## gamma-TiAl [P4/mmm], (110) surface, 10.0 Å film
LDA results
electron work function: 4.13 eV

## VBiN2F2(010) surface [Cmmm], 11.3 Å thick layer
PBE results
electron work function: 4.94 eV

## indium aluminum phosphide (In2AlP3) [P-3m1], (10-10) face, 6.5 Å thick layer
PBEsol results
electron work function: 4.25 eV

## YCI, Te_{I} in a sheet, sublattice concentration 1/8
revPBE results
remark: doubtful
electron work function: 4.22 eV

## hcp Al [P63/mmc], (10-10) surface, 14.8 Å film
PBEsol results
electron work function: 4.28 eV
expt.: Al (Fm-3m): work function 4.24 eV (298 K, contact potential difference)

## NiAs-type BiNi(10-10) surface [P6_3/mmc], 10.7 Å thick layer
PBEsol results
electron work function: 4.20 eV

## W-Mo compound WMo2, (010)-oriented slab, film thickness ~9 Å, {110}-oriented with respect to the parent cubic axes
r2SCAN results
electron work function: 4.74 eV

## WSiC2(11-20) surface [R3m], 9.3 Å thick layer
PBE results
electron work function: 4.61 eV

## Ca2CuO2Br2, S substituting for Br in a sheet, 1 in 8
optB88-vdW results
remark: doubtful
electron work function: 5.76 eV

## θ-Al2Cu [I4/mcm], (101) surface, 5.6 Å film
PBEsol results
electron work function: 4.48 eV

## VSSe [P3m1], nanosheet, 3-layer-thick film
PBE+D3(BJ) results
electron work function: 4.91 eV

## GaInNSb [Cm], nanosheet, 2-layer-thick film
PBEsol results
remark: doubtful
electron work function: 4.57 eV

## calcium tin germanide (Ca2SnGe), (010)-oriented slab, ca. 9 Å thick, in the ordered crystal's own setting
HSE06 results
remark: doubtful: this k-mesh is coarse for a metal
electron work function: 3.48 eV

## bct In(001) surface, 6.7 Å thick layer
r²SCAN+D3(BJ) results
remark: doubtful
electron work function: 4.28 eV
expt.: In (tetragonal, In type, I4/mmm): work function 4.08 eV

## Au-Cu-Al compound AuCu2Al [Pmmm], (110) face, 8.8 Å thick layer
vdW-DF2 results
electron work function: 4.68 eV

## hcp Tc(10-10) surface, 7.1 Å thick layer
PBE results
electron work function: 4.48 eV
expt.: Tc (P63/mmc): work function 4.88 eV (polycrystal)